V_N near the interfaces of Si₃N₄ on polar-terminated Al₀.₂₅Ga₀.₇₅N, distance into Al₀.₂₅Ga₀.₇₅N from interface 1 of 1.4 Å, interface 1 being the metal-polar (0001) face of Al₀.₂₅Ga₀.₇₅N against Si₃N₄, neighbours 4 Ga
functional: TASK
remark: one site in one model; shallow levels aren't counted
energetically favoured charge state with EF at the top of the Al₀.₂₅Ga₀.₇₅N valence band: 3 e
q (EF at Al₀.₂₅Ga₀.₇₅N CBM): -1 e

V_O near the interfaces of SiO₂ on polar-terminated Al₀.₂₅Ga₀.₇₅N, d = 3.6 Å into a-SiO₂ from the metal-polar (0001) Al₀.₂₅Ga₀.₇₅N interface (#1), 2 Si nearest neighbours
functional: TASK
remark: one site in one model; shallow levels aren't counted
energetically favoured charge state with EF at the top of the Al₀.₂₅Ga₀.₇₅N valence band: 2 e
q (EF at Al₀.₂₅Ga₀.₇₅N CBM): 0.00 e

interstitial H in the near-interface region of the Al₂O₃/Al₀.₂₅Ga₀.₇₅N(0001) system, depth 4.6 Å in amorphous Al₂O₃ from interface 2 (N-polar (0001̄) Al₀.₂₅Ga₀.₇₅N/a-Al₂O₃), q = +1: bonded to 1 O, q = -1: bonded to 1 Al
functional: r²SCAN
remark: one site in one model; shallow levels aren't counted; its depth differs with its charge
energetically favoured charge state with EF at the top of the Al₀.₂₅Ga₀.₇₅N valence band: 1 e
q (EF at Al₀.₂₅Ga₀.₇₅N CBM): -1 e